Calculated properties

formula & space group & case & functional & remark & result \\
\hline
zirconium digermanide (ZrGe$_2$) & Cmcm & Cl interstitial defect (Cl$_{i}$) & r²SCAN & with the framework broken & binding energy of one added Cl atom -3.77 eV \\
ordered W$_{0.875}$Mo$_{0.125}$ & Im$\bar{3}$m & Cl interstitial defect (Cl$_{i}$) & r²SCAN & - & binding energy of one added Cl atom -7.77 eV; volume that one added Cl atom takes up 19.5 Å³; change of the cell's net moment with one Cl atom added 0.00 μB \\
Hf$_3$ZnN & Cmcm & Cl interstitial defect (Cl$_{i}$) & r²SCAN & - & binding energy of one added Cl atom -1.53 eV; volume that one added Cl atom takes up 19.1 Å³; change of the cell's net moment with one Cl atom added 0.00 μB \\
Cu2ZrSn & P63/mmc & interstitial Cl & r²SCAN & with the framework broken & binding energy of one added Cl atom -1.05 eV \\
V$_3$N$_2$ & R$\bar{3}$c & Cl interstitial defect (Cl$_{i}$) & r²SCAN & with one N atom pushed out of its site, with the framework broken & binding energy of one added Cl atom -3.91 eV \\
Ir$_3$Si$_2$ & P$\bar{3}$m1 & Cl interstitial defect (Cl$_{i}$) & r²SCAN & with the framework broken & binding energy of one added Cl atom -5.28 eV \\
Hf$_2$Ta$_2$C$_3$ & C2/m & Cl interstitial defect (Cl$_{i}$) & r²SCAN & - & binding energy of one added Cl atom -1.76 eV; volume that one added Cl atom takes up 12.0 Å³; change of the cell's net moment with one Cl atom added 0.00 μB \\
PtO & P42/mmc & interstitial Cl & r²SCAN & with the framework broken & binding energy of one added Cl atom -2.78 eV \\